Calculated properties

DD-RSH-CAM run on ZnInGaO4 (R3m), vanadium at the indium position (remark: this method missed its lab check on levels) finished: 300 K emission peak width (FWHM) for capture of a VBM hole by the 0 charge state = 0.71 eV
r2SCAN on r2SCAN+rVV10 geometries run on H12Si108 model of a-Si:H with 10% H, reaction Si-H + H2O → Si-OH + H2 of one molecule with one Si-H bond, at one 1.5 Å bond picked as typical, with the attacked Si bonded to 2 H and 2 Si, and the leaving H to 1 Si (remark: barely checked against measurements; a learned potential made the glass; some cells of the glass have a lower form; probably about 0.2 eV too low, to judge by coupled cluster on molecules) finished: saddle-point energy (isolated molecule + pristine glass taken as zero) = 1.52 eV
harmonic transition-state theory on rev-vdW-DF2 run on CHNH* → CH* + NH* on Co(0001) (remark: this method missed its lab check on barriers; the saddle has no imaginary mode on a rigid slab) finished: log10 kf(200 °C) in s⁻¹ = 4.9, log10 kf(300 °C) in s⁻¹ = 6.3, log10 kf(400 °C) in s⁻¹ = 7.3, log10 of the reverse rate constant in s⁻¹ at 300 °C, per site at unit coverages = 2.1
ωB97M-V//ωB97X-D3(BJ) run on the gas-phase ion-pair formation e⁻ + MeNO2 → CH2NO2⁺ (rearranged) + H⁻ + e⁻, parent molecule: nitromethane (remark: not checked against measurements) finished: 0 K thermochemical threshold energy = 12.70 eV
HSE06 (relaxed in HSE06) run on interstitial oxygen in amorphous indium gallium oxide (In:Ga = 2:1), peroxide site, bond lengths at q = 0: O–In 2.15 and 2.15 Å on one end, O–Ga 1.93 Å and O–In 2.30 Å on the other, EF = EC, μ_O = ½E(O2) (remark: a learned potential made the glass; not checked against measurements, and a related check on crystals missed; one site in one model) finished: E^f (q = 0) = 1.16 eV, E^f (q = -1) = 1.18 eV, E^f (q = -2) = 0.08 eV
r2SCAN with semicore states run on In-Ga-Zn oxide (amorphous, 2:2:1 metal atomic ratio), O atom (bonded to 2 In, 1 Ga and 1 Zn at 1.97 to 2.21 Å), melt-quench model no. 3, without defects (remark: such values missed their lab check; a learned potential made the glass) finished: nuclear quadrupole coupling constant C_Q of ¹⁷O = 1.79 MHz
scalar-relativistic ωB97M-V run on isolated neutral P–Kr atom pair, lowest state found, E(AB) − E(A) − E(B) (remark: not checked against measurements) finished: interaction potential at an internuclear distance of 3 Å = 0.240 eV, interaction potential at an internuclear distance of 3.25 Å = 0.091 eV, interaction potential at an internuclear distance of 3.5 Å = 0.025 eV
harmonic transition-state theory on r2SCAN+rVV10//rev-vdW-DF2 run on dissociation of CNH2* into NH2* and C* on Ni-terminated δ-Ni2Si(100) (lattice parameters b < a < c) (remark: the same calculation in rev-vdW-DF2 missed its lab check on barriers; the surface itself rearranges) finished: log10 kf(200 °C) in s⁻¹ = -2.0, log10 kf(300 °C) in s⁻¹ = 0.6, log10 kf(400 °C) in s⁻¹ = 2.5, log10 of the reverse rate constant in s⁻¹ at 300 °C, per site at unit coverages = -0.9